Simulation summary

formula, case, functional, remark, isotropic ¹³⁹La hyperfine coupling a [MHz], axial ¹³⁹La hyperfine coupling b (A∥ = a + 2b) [MHz]
A-type La2O3, "yttrium substitutional on lanthanum, charge -1, spin 1/2, about Cs symmetry, nucleus: La with 7 O at 2.30 to 2.76 Å, 6.74 Å from the atom with the most spin", HSE06 hybrid DFT, "hardly checked against measurements for such a metal; the defect's images may have set the spin's place; the orbital term is left out, and may be large; the isotropic part lacks core polarization", 16.7, 0.27